DFT results

Formula; Symmetry; System; measured; Functional; Remark; Result
ordered Mg0.5Zn0.5O; P-4m2, no. 115; SL with (m, n) = (3, 3); -; rigid-ion Morse (force field); -; volume 12 Å³/atom
ordered Hf0.5Ti0.5TaN2; P2/m, no. 10; -; -; LAK; -; density of states within about 0.4 eV of the Fermi level 0.388 states/eV per atom
WGe2 (tungsten digermanide); I4/mmm, no. 139; -; -; PET-MAD-S 1.6 (machine-learned potential); -; bulk modulus 171 GPa
FeNiSeTe; P3m1, no. 156; SL with (m, n) = (3, 3); -; PET-OMat-S (machine-learned potential); -; volume 17 Å³/atom
PdPtGeSi; Pmn2_1, no. 31; SL with (m, n) = (2, 2); -; PBE; -; formation energy -0.5 eV/atom
ordered Ta0.5Nb0.5C; P-6m2, no. 187; -; -; PBE; -; density of states within about 0.4 eV of the Fermi level 0.756 states/eV per atom
ordered TaAs0.25P0.75; Cm, no. 8; -; -; PBE; -; formation energy -0.8 eV/atom
ordered Sr0.5Ba0.5HfO3; P4/mmm, no. 123; -; -; LDA; -; formation energy -3.8 eV/atom
BSb (boron antimonide); -; sheet, parallel-stacked bilayer, Sb on top of B; -; LDA+SOC; doubtful: the gap is so narrow that the bands may be crossed or inverted; theoretical band gap 0.1 eV
In2Ga2Sb3P; Cmm2; 1 + 1 superlattice; -; PET-OMAD-S (machine-learned potential); -; "shear modulus (Hill average) 22.73 GPa; Young's modulus (Hill average) 59.15 GPa; highest zone-centre vibration of the computed cell 290.0 cm⁻¹; Poisson's ratio (Hill average) 0.301; Vickers hardness (empirical estimate) 3.432 GPa; longitudinal speed of sound in a polycrystal 3.824 km/s"
ordered Hf0.5Zr0.5Ta0.5Nb0.5Se4; Pm, no. 6; SL with (m, n) = (2, 2); -; r2SCAN+D3(BJ); -; "mean distance from Ta to its 6 nearest neighbours 2.606 Å; mean distance from Nb to its 6 nearest neighbours 2.616 Å"
ordered AlTe0.5Se0.5; -; sheet; -; r2SCAN+D3(BJ); doubtful: it includes the strain energy of another functional's geometry; formation energy -0.5 eV/atom
ordered InAl0.5Ga0.5O3; R3, no. 146; SL with (m, n) = (1, 1); -; PBE; -; elastic Debye temperature 526.5 K
ZrSSe; -; sheet, two layers, parallel, S over Se; -; PET-MAD-S 1.6+D3(BJ) (machine-learned potential); -; binding energy of the two layers 0.233 J/m²
PbZrO3 (lead zirconium oxide); P4mm, no. 99; -; PbZrO3 (Pbam): density 8.3 g/cm³; PBEsol; -; "density 7.977 g/cm³; mean distance to the nearest neighbour 2.134 Å; lattice constant a 4.117 Å; lattice constant c 4.254 Å; mean distance from Zr to its 6 nearest neighbours 2.099 Å"
CoCuAs4; P-1, no. 2; -; -; MACE-MPA-0 (machine-learned potential); -; formation energy 0.0 eV/atom